[r2SCAN] intermetallic Pd3CuBe2 in P4/mmm: average QTAIM charge of Pd = -1.09 e, average QTAIM charge of Cu = 0.20 e, average QTAIM charge of Be = 1.54 e
[r2SCAN] barium palladium platinum silicide (BaPdPt2Si2) in P-3m1: average QTAIM charge of Ba = 1.32 e, average QTAIM charge of Pd = -0.14 e, average QTAIM charge of Pt = -1.48 e, average QTAIM charge of Si = 0.89 e
[r²SCAN+rVV10] SbSeBr in Pnma: average QTAIM charge of Sb = 1.15 e, average QTAIM charge of Se = -0.61 e, average QTAIM charge of Br = -0.54 e
[r2SCAN] Pt8Si2B in C2/m: average QTAIM charge of Pt = -0.51 e, average QTAIM charge of Si = 1.86 e, average QTAIM charge of B = 0.40 e
[r²SCAN+rVV10] rubidium thallium protactinium iodide (Rb2TlPaI8) in P-1: average QTAIM charge of Rb = 0.83 e, average QTAIM charge of Tl = 0.62 e, average QTAIM charge of Pa = 2.14 e, average QTAIM charge of I = -0.55 e
[r2SCAN] silver bismuth neptunium sulfide (Ag3Bi3NpS8) in R-3m: average QTAIM charge of Ag = 0.50 e, average QTAIM charge of Bi = 1.35 e, average QTAIM charge of Np = 2.02 e, average QTAIM charge of S = -0.95 e
[r2SCAN] Sc2ReB6 in Pbam: average QTAIM charge of Sc = 1.65 e, average QTAIM charge of Re = 0.23 e, average QTAIM charge of B = -0.59 e
[r2SCAN] sodium gadolinium rhodium hydride (NaGdRhH6) in F-43m: average QTAIM charge of Na = 0.84 e, average QTAIM charge of Gd = 1.85 e, average QTAIM charge of Rh = -0.14 e, average QTAIM charge of H = -0.43 e
[r2SCAN] La2Rh3GeSi4 in P-4m2: average QTAIM charge of La = 1.55 e, average QTAIM charge of Rh = -1.21 e, average QTAIM charge of Ge = -0.38 e, average QTAIM charge of Si = 0.23 e
[r2SCAN] lanthanum iridium platinum carbide (La8IrPt2C) in P2/m: average QTAIM charge of La = 1.08 e, average QTAIM charge of Ir = -2.35 e, average QTAIM charge of Pt = -2.12 e, average QTAIM charge of C = -2.08 e
[r²SCAN+rVV10] magnesium mercury selenide (MgHgSe2) in R3m: average QTAIM charge of Mg = 1.65 e, average QTAIM charge of Hg = 0.43 e, average QTAIM charge of Se = -1.04 e
[r²SCAN+U] strontium manganese fluoride (SrMnF4) in Cmc21: average QTAIM charge of Sr = 1.74 e, average QTAIM charge of Mn = 1.64 e, average QTAIM charge of F = -0.85 e
[r2SCAN] intermetallic HfPd3 in R-3m: average QTAIM charge of Hf = 1.85 e, average QTAIM charge of Pd = -0.62 e
[r2SCAN] lanthanum nickel gallium germanide (La2Ni4Ga3Ge) in P-4m2: average QTAIM charge of La = 1.53 e, average QTAIM charge of Ni = -0.57 e, average QTAIM charge of Ga = -0.13 e, average QTAIM charge of Ge = -0.39 e
[r2SCAN] intermetallic BaMg3Ag2 in P6/mmm: average QTAIM charge of Ba = 1.16 e, average QTAIM charge of Mg = 1.10 e, average QTAIM charge of Ag = -2.23 e
[r2SCAN] intermetallic Pd2AgAu3 in P4/mmm: average QTAIM charge of Pd = 0.07 e, average QTAIM charge of Ag = 0.23 e, average QTAIM charge of Au = -0.12 e